Computed values

Q: What does MACE-MPA-0+D3(BJ) (machine-learned potential) give for chalcopyrite magnesium germanium diphosphide?
A: The E<sub>f</sub> is -0.30 eV/atom.